Benchmark for BaNd2ZnO5 (I4/mcm)

### Static dielectric constant
| source | value | notes |
|---|---|---|
| measured | 22.6 | ceramic, microwave frequency |
| PBE | 31.5 | calculated |
| r2SCANh | 23.3 | calculated |
| PBE+D3 | 27.2 | calculated |
| r2SCAN+D4 | 23.6 | calculated |
| LDA | 23.3 | calculated |
| BLYP | 37.5 | calculated |
| r2SCAN | 24.3 | calculated |
| r2SCAN+rVV10 | 22.5 | calculated |
| revPBE | 36.8 | calculated |
| HSE06 | 26.3 | calculated |
| PBE0 | 25.8 | calculated |
| RPBE | 39.2 | calculated |
| PBEsol | 26.2 | calculated |
| HSE06+D3 | 22.1 | calculated |